compound; symmetry; theory; result; lab value
BaIrSi; No. 129; vdW-DF-cx; "crystal density 7.49 g/cc; formation energy with respect to competing phases -33 meV atom⁻¹; N(EF) 0.50 per eV per atom"; -
MoCoP; No. 189; r2SCAN meta-GGA; "crystal density 8.60 g/cc; formation energy with respect to competing phases 7 meV atom⁻¹; cohesive energy of the solid 5.13 eV/atom; N(EF) 0.51 per eV per atom"; -
cuprous phosphate; No. 31; r²SCAN+U+rVV10; "crystal density 5.45 g/cc; formation energy with respect to competing phases 46 meV atom⁻¹"; -
Hf3Si4AsTe; No. 63; r2SCAN meta-GGA; "crystal density 8.65 g/cc; formation energy with respect to competing phases 28 meV atom⁻¹; N(EF) 0.21 per eV per atom"; -
lanthanum sesquioxide; No. 115; r2SCAN meta-GGA; "crystal density 5.79 g/cc; formation energy with respect to competing phases 159 meV atom⁻¹; cohesive energy of the solid 6.80 eV/atom"; La2O3 (P-3m1): density = 6.51 g/cm³ (approximate), cohesive energy = 7.052 eV per atom (heats of formation)
Ta17Zn5; No. 10; DFT (PBEsol); "crystal density 15.19 g/cc; formation energy with respect to competing phases 74 meV atom⁻¹; N(EF) 0.97 per eV per atom"; -
mercury difluoride; No. 164; r²SCAN+D4; "crystal density 9.10 g/cc; formation energy with respect to competing phases 98 meV atom⁻¹"; -
Mg7Si6PoF42; No. 148; r2SCAN meta-GGA; "crystal density 3.45 g/cc; formation energy with respect to competing phases 23 meV atom⁻¹; cohesive energy of the solid 4.87 eV/atom"; -
BaBr2F8; I-4; r2SCAN meta-GGA; "crystal density 3.98 g/cc; formation energy with respect to competing phases -56 meV atom⁻¹; cohesive energy of the solid 2.93 eV/atom"; -
KTaW6Si6N18; C2/m; r2SCAN meta-GGA; "crystal density 7.76 g/cc; formation energy with respect to competing phases -28 meV atom⁻¹; cohesive energy of the solid 6.35 eV/atom"; -
Ti9VB2Sb6; No. 149; DFT (PBEsol); "crystal density 7.06 g/cc; formation energy with respect to competing phases 30 meV atom⁻¹; N(EF) 0.51 per eV per atom"; -
orthorhombic lanthanum scandium oxide; -; r2SCAN meta-GGA; "crystal density 5.78 g/cc; formation energy with respect to competing phases -63 meV atom⁻¹; cohesive energy of the solid 7.13 eV/atom"; density = 5.786 g/cm³ (perovskite, from unit-cell volume)